According to SevenNet-0 (machine-learned potential), Hf₂RuAl₃ (#194) has a lowest optical phonon frequency at Γ (imaginary shown as negative) of 42.30 1/cm. At the PBEsol level, SrPt₂GaAl (#119) shows a lowest optical phonon frequency at Γ (imaginary shown as negative) of 93.14 1/cm. At the PBEsol level, CoPt₂Cu (#166) shows a lowest optical phonon frequency at Γ (imaginary shown as negative) of 61.65 1/cm. At the EAM (force field) level, Fe₃Co₄ (#139) shows a lowest optical phonon frequency at Γ (imaginary shown as negative) of 126.4 1/cm. According to PET-MAD-S 1.6 (machine-learned potential), Ru₃RhPt₂ (#156) has a lowest optical phonon frequency at Γ (imaginary shown as negative) of 42.67 1/cm. At the PET-OMat-S (machine-learned potential) level, CsKSiH₆ (#216) shows a lowest optical phonon frequency at Γ (imaginary shown as negative) of 74.87 1/cm. At the PBEsol level, Nb₂RuSi₂ (#127) shows a lowest optical phonon frequency at Γ (imaginary shown as negative) of 135.2 1/cm. According to PET-OMat-S (machine-learned potential), Ti₃W₂Zn (#123) has a lowest optical phonon frequency at Γ (imaginary shown as negative) of 80.79 1/cm. According to PBEsol, Cd₄S₃Te (#8) has a lowest optical phonon frequency at Γ (imaginary shown as negative) of 29.29 1/cm. According to PBEsol, BaTlSb (#186) has a lowest optical phonon frequency at Γ (imaginary shown as negative) of 41.27 1/cm. At the Stillinger-Weber (force field) level, Cd₂HgS₂Se (#36) shows a lowest optical phonon frequency at Γ (imaginary shown as negative) of 67.29 1/cm. At the PET-OMat-S (machine-learned potential) level, SrLa₄ (#139) shows a lowest optical phonon frequency at Γ (imaginary shown as negative) of 35.74 1/cm. According to PBEsol, V₃CrMn (#63) has a lowest optical phonon frequency at Γ (imaginary shown as negative) of 130.6 1/cm. At the PBEsol level, Ta₂RuPt (#12) shows a lowest optical phonon frequency at Γ (imaginary shown as negative) of 66.32 1/cm. At the PET-OMAD-S (machine-learned potential) level, Ti₂V₂Ir (#139) shows a lowest optical phonon frequency at Γ (imaginary shown as negative) of 123.6 1/cm. At the PET-OMat-S (machine-learned potential) level, Mg₂Rh₂Si (#127) shows a lowest optical phonon frequency at Γ (imaginary shown as negative) of 99.65 1/cm. At the PBEsol level, BaCa₂Br₆ (#162) shows a lowest optical phonon frequency at Γ (imaginary shown as negative) of 19.58 1/cm, a one-third of the trace of the high-frequency dielectric tensor of 3.163, a static refractive index n(0) averaged over directions of 1.779 and an optical anisotropy Δn (ne − no) of -0.020. At the MEAM (force field) level, CoPd₂ (#139) shows a lowest optical phonon frequency at Γ (imaginary shown as negative) of 158.2 1/cm. At the PET-OMat-S (machine-learned potential) level, HfNi₂B₂ (#139) shows a lowest optical phonon frequency at Γ (imaginary shown as negative) of 155.6 1/cm. At the PBEsol level, Ta₃WMo₂ (#65) shows a lowest optical phonon frequency at Γ (imaginary shown as negative) of 138.9 1/cm. At the PBEsol level, Y₃NiIn₅ (#189) shows a lowest optical phonon frequency at Γ (imaginary shown as negative) of 80.96 1/cm. At the PET-MAD-S 1.6 (machine-learned potential) level, Ca₂Y₂Au₃ (#166) shows a lowest optical phonon frequency at Γ (imaginary shown as negative) of 53.04 1/cm. According to SevenNet-l3i5 (machine-learned potential), Ca₃Pt₄Ga₂ (#12) has a lowest optical phonon frequency at Γ (imaginary shown as negative) of 50.21 1/cm. At the PBEsol level, NiSbAs (#31) shows a lowest optical phonon frequency at Γ (imaginary shown as negative) of 95.13 1/cm.